Calculated properties

According to r2SCAN+rVV10, AlMe2Cl adsorbed on fluorinated α-Al2O3(0001), with 15.3 bridging F per nm² (0.73 intact molecules per nm²) has a smallest interatomic distance between non-bonded adsorbate Al and surface F atoms of 2.81 Å.